Calculated properties

According to mBJ, CSnO4 (C2) (remark: doubtful) has a hole eff. mass (directional harmonic avg.) of 3.073 m_e.

According to r2SCAN+D3(BJ)-ATM, Ba3ZrTi2O9 (Amm2) (+1% biaxial strain in the (001) plane) (remark: doubtful) has a hole eff. mass (directional harmonic avg.) of 1.452 m_e.

At the BLYP level, CaV2O6 (C2/m) (remark: doubtful) shows a hole eff. mass (directional harmonic avg.) of 4.029 m_e.

At the PBEsol level, bütschliite K2CaC2O6 (+4.5% uniaxial strain along [1-100], other dimensions held) (remark: doubtful) shows a hole eff. mass (directional harmonic avg.) of 2.416 m_e.

According to r2SCAN, GeBiSb3Te7 (P3m1) has a hole eff. mass (directional harmonic avg.) of 0.057 m_e.

At the PBE+D3(BJ) level, alpha-TiNBr (Pmmn) (+1.5% biaxial strain in the (001) plane) (remark: doubtful) shows a hole eff. mass (directional harmonic avg.) of 0.256 m_e.

According to r2SCAN, InGa5As3P3 (P3m1) has a hole eff. mass (directional harmonic avg.) of 0.276 m_e.

At the PBEsol level, GaAl4P5 (R3m) (+1% biaxial strain in the (0001) plane) shows a hole eff. mass (directional harmonic avg.) of 0.319 m_e, an energy relative to the unstrained structure of 2.302 meV atom⁻¹ and an average of the two in-plane principal stresses (tension taken as positive) of 1.834 GPa.

At the PBEsol level, YIn4N5 (I4/m) (on the lattice of YSc4N5) shows a hole eff. mass (directional harmonic avg.) of 0.529 m_e.

According to rSCAN, TaVNb2O10 (Cm) (at 5 GPa) (remark: doubtful: the cells may differ in a second way, such as a distortion that only some of them made, so their differences needn't come from the stated change) has a hole eff. mass (directional harmonic avg.) of 1.993 m_e.

At the revTPSS level, Cd5Zn3S4Se4 (Cm) shows a hole eff. mass (directional harmonic avg.) of 0.285 m_e.

According to SCAN, Ti2Si3C5 (R3m) has a hole eff. mass (directional harmonic avg.) of 0.723 m_e.

According to WC, MnTe (Cmc21) (remark: doubtful) has a hole eff. mass (directional harmonic avg.) of 0.737 m_e. When MnTe (hexagonal, P63/mmc) is measured, the hole mass is 0.47 m_e (5e+19 carriers per cm³, 77 to 240 K, p-type, from thermopower).

According to PBEsol, La2FeAlO6 (R-3) (+2.4% uniaxial strain along [1-100]) (remark: doubtful) has a hole eff. mass (directional harmonic avg.) of 2.195 m_e.

According to PBE+D4, In5P4As (I-4m2) (+0.75% biaxial strain in the (001) plane) (remark: doubtful: the gap is so narrow that the bands may be inverted) has a hole eff. mass (directional harmonic avg.) of 0.066 m_e.

According to PBEsol, Ruddlesden–Popper Li2SrNb2O7 (Cmcm) (-1.5% uniaxial strain along [010], other dimensions held) (remark: doubtful) has a hole eff. mass (directional harmonic avg.) of 2.583 m_e.

At the PBE+D3(BJ) level, rock-salt NaBr (Fm-3m) (-3.6% biaxial strain in the (001) plane, other dimensions held) shows a hole eff. mass (directional harmonic avg.) of 0.898 m_e, an energy relative to the unstrained structure of 14.61 meV atom⁻¹ and an average of the two in-plane principal stresses (tension taken as positive) of -2.831 GPa.

At the PBEsol level, ScInGa2O6 (R3) (remark: doubtful) shows a hole eff. mass (directional harmonic avg.) of 1.964 m_e.

According to PBE, Ge3Zn5O8 (Pm) (remark: doubtful) has a hole eff. mass (directional harmonic avg.) of 1.654 m_e.

According to PBE+D3, beta-Si3N4 (P63/m) has a hole eff. mass (directional harmonic avg.) of 0.989 m_e.

According to r2SCAN, In4BSc3N8 (P3m1) has a hole eff. mass (directional harmonic avg.) of 0.523 m_e.

At the PBEsol+D3 level, Cu3In2AlO6 (C2/m) (+4.5% uniaxial strain along [001], other dimensions held) (remark: doubtful) shows a hole eff. mass (directional harmonic avg.) of 2.034 m_e.

At the WC level, B4 MgO (at 4.5 GPa) shows a hole eff. mass (directional harmonic avg.) of 0.881 m_e.

At the r2SCAN+D3(BJ) level, Ga4Te3Se (P3m1) (+3% uniaxial strain along [0001], other dimensions held) shows a hole eff. mass (directional harmonic avg.) of 0.340 m_e.